1. low quartz (silica), H–As defect pair ($\mathrm{H_{i}}$–$\mathrm{As_{Si}}$), spin state with total moment 0 μB for defect charge 0 and 1 μB for defect charge -1: hybrid DFT (HSE06) (remark: it has rearranged away from the named sites; one charge is never the lowest (negative U)) (-/0) defect level above the top of the valence band 7.14 eV, (-/0) defect level below the bottom of the conduction band 0.68 eV
2. In$_{4}$AsP$_{3}$ in P$\bar{4}$3m, B interstitial ($\mathrm{B_{i}}$), alloy with ordered site occupancies: DD-RSH-CAM + a hydrogenic model with r2SCAN's band mass (remark: a lower state may be missing; this method missed its lab check) (0/+) defect level above the top of the valence band 1.18 eV, (0/+) defect level below the bottom of the conduction band 0.00 eV
3. Si2ON2 in Cmc21, interstitial W: DD-RSH-CAM (remark: a lower state may be missing; spin-orbit coupling matters here, and is left out; less sure for a partly filled d or f shell; the host's gap may be too wide; this method missed its lab check) (-/0) defect level above the top of the valence band 5.27 eV, (-/0) defect level below the bottom of the conduction band 2.83 eV, (3-/-) defect level above the top of the valence band 6.73 eV, (3-/-) defect level below the bottom of the conduction band 1.38 eV
4. beta-gallium oxide, N interstitial ($\mathrm{N_{i}}$), total magnetization (μB): 2 for q = +1, 1 for q = 0, metastable minimum for q = +1: DD-r2SCAN (0/+) defect level above the top of the valence band 2.85 eV, (0/+) defect level below the bottom of the conduction band 2.69 eV
5. freestanding monolayer h-BN with Au substituted at the N site: rev-vdW-DF2 (remark: the electrons may not be bound; such values missed their lab check) (-/0) defect level above the top of the valence band 4.32 eV, ε(0/-1) − E$_{vac}$ -1.65 eV
6. additional cobalt atom in the amorphous Al$_{2}$O$_{3}$ matrix, averaged over the lowest-energy site in each cell: HSE06 on r2SCAN geometries (remark: not checked against measurements; a learned potential made the glass) (+/2+) defect level above the top of the valence band 3.66 eV, (-/+) defect level above the top of the valence band 4.52 eV
7. S_W in free-standing monolayer 2H-WS$_{2}$ under 2% biaxial compressive strain: rev-vdW-DF2 (remark: an unsure charge correction; such values missed their lab check) (2-/-) defect level above the top of the valence band 2.41 eV, (2-/-) defect level below the bottom of the conduction band -0.54 eV, ε(-1/-2) − E$_{vac}$ -3.43 eV
8. diamond-cubic Ge in Fd-3m, Er on Ge's site: HSE06 + a hydrogenic model with r2SCAN's band mass (remark: an unsure finite-size correction; spin-orbit coupling matters here, and is left out; this method missed its lab check; 4f levels left out) (-/0) defect level above the top of the valence band 0.01 eV, (-/0) defect level below the bottom of the conduction band 0.75 eV
9. anatase titanium dioxide in I4$_{1}$/amd, Ag substituting for Ti (AgTi): G0W0@r2SCAN + r2SCAN relaxation energies (remark: less sure for a partly filled d or f shell; the host's gap is unsure; not converged with the cell's size; not checked against measurements) (0/+) defect level above the top of the valence band 0.97 eV, (3-/2-) defect level above the top of the valence band 2.68 eV
10. S-site Sn in free-standing 1T-HfS$_{2}$ single layer: rev-vdW-DF2 (remark: depends on the cell's size; such values missed their lab check) (0/+) defect level above the top of the valence band 1.02 eV, (0/+) defect level below the bottom of the conduction band 0.20 eV, ε(+1/0) − E$_{vac}$ -5.50 eV
11. N_Se–V_Se complex with both defects in the same Se plane of free-standing monolayer 2H-MoSe$_{2}$: dielectric-dependent range-separated hybrid r2SCAN (remark: the defect holds the carrier little better than the perfect sheet does; such values missed their lab check) (2-/-) defect level above the top of the valence band 2.62 eV, (2-/-) defect level below the bottom of the conduction band -0.18 eV, ε(-1/-2) − E$_{vac}$ -3.37 eV
12. substitutional nitrogen impurity (N_O) in amorphous In-Ga-Zn-O of composition In:Ga:Zn = 1:1:2, O site originally coordinated by Zn (1.97 Å) and three In (2.12, 2.17 and 2.30 Å): hybrid DFT (HSE06) (remark: a learned potential made the glass; not checked against measurements, and a related check on crystals missed; one site in one model) (-/+) defect level above the top of the valence band 1.49 eV
13. Nb-for-W substitution in a suspended 2H Janus WSSe monolayer: r2SCAN+rVV10 + spin-orbit coupling (remark: a carrier spreads over the cell; such values missed their lab check) (-/0) defect level above the top of the valence band 0.40 eV, (-/0) defect level below the bottom of the conduction band 1.18 eV, ε(0/-1) − E$_{vac}$ -5.03 eV
14. monoclinic hafnium oxide in P2$_{1}$/c, C interstitial ($\mathrm{C_{i}}$), total magnetization (μB): 0 for q = 0, 1 for q = -1, metastable minimum for q = 0: HISS (remark: one charge is never the lowest (negative U); this method missed its lab check) (-/0) defect level above the top of the valence band 4.35 eV, (-/0) defect level below the bottom of the conduction band 2.22 eV
15. C-type yttrium oxide, C interstitial ($\mathrm{C_{i}}$): r2SCAN with HSE06 band edges (remark: a lower state may be missing; a charge may not be stable; the host's gap may be too narrow) (0/+) defect level above the top of the valence band 3.41 eV, (0/+) defect level below the bottom of the conduction band 2.25 eV, (-/0) defect level above the top of the valence band 3.60 eV, (-/0) defect level below the bottom of the conduction band 2.05 eV
16. bixbyite scandium oxide, As substituting for O (AsO): DD-RSH-CAM (remark: the host's gap may be too wide; this method missed its lab check) (+/3+) defect level above the top of the valence band 3.55 eV, (+/3+) defect level below the bottom of the conduction band 3.72 eV, (-/+) defect level above the top of the valence band 4.52 eV, (-/+) defect level below the bottom of the conduction band 2.76 eV
17. free-standing 2H-MoTe$_{2}$ monolayer with Pt at the Mo site: r2SCAN+rVV10 + spin-orbit coupling (remark: such values missed their lab check) (-/0) defect level above the top of the valence band 0.73 eV, (-/0) defect level below the bottom of the conduction band 0.31 eV, ε(0/-1) − E$_{vac}$ -4.22 eV, (2-/-) defect level above the top of the valence band 1.28 eV, (2-/-) defect level below the bottom of the conduction band -0.24 eV, ε(-1/-2) − E$_{vac}$ -3.66 eV
18. an extra Al atom in amorphous Na2Si2O5, mean over cells' lowest sites: r2SCAN+rVV10 on r2SCAN geometries (remark: not checked against measurements; a learned potential made the glass; charge or spin leaves the guest in some cells; a charge between them is left out, as it didn't stay on the guest) (+/3+) defect level above the top of the valence band 3.19 eV
19. silicon-I, substitutional Li (LiSi): hybrid DFT (HSE06) (0/+) defect level above the top of the valence band 0.18 eV, (0/+) defect level below the bottom of the conduction band 0.96 eV, (-/0) defect level above the top of the valence band 0.58 eV, (-/0) defect level below the bottom of the conduction band 0.56 eV [experiment: Si (Fd-3m): defect level below the conduction band = 0.033 eV (for Li, 300 K, donor); Si (diamond, Fd-3m): defect level below the conduction band = 0.033 eV (for Li, donor)]
20. wurtzite AlN in P63mc, interstitial Ta: hybrid DFT (HSE06) (remark: a lower state may be missing; spin-orbit coupling matters here, and is left out; less sure for a partly filled d or f shell; the host's gap may be too narrow; this method missed its lab check) (2+/3+) defect level above the top of the valence band 2.97 eV, (2+/3+) defect level below the bottom of the conduction band 2.63 eV, (+/2+) defect level above the top of the valence band 3.59 eV, (+/2+) defect level below the bottom of the conduction band 2.01 eV, (0/+) defect level above the top of the valence band 4.24 eV, (0/+) defect level below the bottom of the conduction band 1.36 eV
21. tetragonal lead titanate, Zn interstitial ($\mathrm{Zn_{i}}$): DD-RSH-CAM (remark: a lower state may be missing; this method missed its lab check) (+/2+) defect level above the top of the valence band 2.70 eV, (+/2+) defect level below the bottom of the conduction band 1.18 eV
22. InGaZnO4 in P2/m, W on In's site, with its cations ordered, on the In site with 6 O neighbours at a mean 2.19 Å, net spin 1 μB at charge +2 and 2 μB at charge +1: DFT (r2SCAN) (remark: one charge would lose its carrier to a band; this method missed its lab check) (+/2+) defect level above the top of the valence band 1.79 eV, (+/2+) defect level below the bottom of the conduction band 0.00 eV
23. zincblende SiGe in F$\bar{4}$3m, Hg substituting for Si (HgSi), ordered alloy, total magnetic moment 2 μB for q = 0 and 1 μB for q = -1: HISS (remark: the spin is unsure; this method missed its lab check) (-/0) defect level above the top of the valence band 0.45 eV, (-/0) defect level below the bottom of the conduction band 0.90 eV
24. free-standing 2H-WSe$_{2}$ monolayer with Fe at the W site: r2SCAN+rVV10 (remark: such values missed their lab check) (0/+) defect level above the top of the valence band 0.26 eV, (0/+) defect level below the bottom of the conduction band 1.45 eV, ε(+1/0) − E$_{vac}$ -5.09 eV, (-/0) defect level above the top of the valence band 1.09 eV, (-/0) defect level below the bottom of the conduction band 0.62 eV, ε(0/-1) − E$_{vac}$ -4.26 eV
25. Ge dissolved interstitially in amorphous silicon nitride SiN:H with 20% H, averaged over the lowest-energy site in each cell: DD-PBE0 on r2SCAN geometries (remark: not checked against measurements; the glass is a bond-switching model; the guest binds to a flaw of the glass in some cells) (0/2+) defect level above the top of the valence band 2.46 eV
26. hexagonal lanthanum oxide, Na substituting for La (NaLa): hybrid DFT (HSE06) (remark: r2SCAN misplaces the host's 4f levels; the host's gap may be too narrow) (2-/0) defect level above the top of the valence band 1.38 eV, (2-/0) defect level below the bottom of the conduction band 3.89 eV
27. ZB gallium arsenide, P substituting for Ga (PGa), spin state with total moment 0 μB for defect charge +2 and 1 μB for defect charge +1: HISS (remark: this method missed its lab check) (+/2+) defect level above the top of the valence band 0.94 eV, (+/2+) defect level below the bottom of the conduction band 0.78 eV
28. 2H-molybdenum disulfide in P6$_{3}$/mmc, K interstitial ($\mathrm{K_{i}}$): DD-RSH-CAM + a hydrogenic model with r2SCAN's band mass (remark: a lower state may be missing; this method missed its lab check) (0/+) defect level above the top of the valence band 1.38 eV, (0/+) defect level below the bottom of the conduction band 0.09 eV
29. interstitial O in amorphous In-Ga-O with an In/Ga atomic ratio of 1/2, site optimized at q = 0 to a peroxide unit, with Ga neighbors 1.91 and 1.94 Å from one O and 1.99 and 2.03 Å from the other: DFT (r2SCAN) (remark: a learned potential made the glass; not checked against measurements, and a related check on crystals missed; one site in one model) (2-/0) defect level above the top of the valence band 1.01 eV
30. 4H-silicon carbide, O–As defect pair (OC–AsSi), charge-state-specific ground-state geometry: hybrid DFT (HSE06) (remark: not checked against measurements) (+/2+) defect level above the top of the valence band 0.58 eV, dε(+2/+1)/dP, referenced to the VBM 4 meV/GPa, pressure dependence of the (+2/+1) level depth below E$_{C}$, d(E$_{C}$ − E$_{T}$)/dP -2 meV/GPa
31. zincblende indium phosphide, Li substituting for In (LiIn): hybrid DFT (HSE06) (remark: may be too deep) (2-/-) defect level above the top of the valence band 0.36 eV, (2-/-) defect level below the bottom of the conduction band 1.06 eV
32. alpha-alumina, H interstitial ($\mathrm{H_{i}}$), spin state with total moment 1 μB for defect charge 0 and 0 μB for defect charge -1: hybrid DFT (HSE06) (remark: one charge is never the lowest (negative U)) (-/0) defect level above the top of the valence band 4.90 eV, (-/0) defect level below the bottom of the conduction band 3.21 eV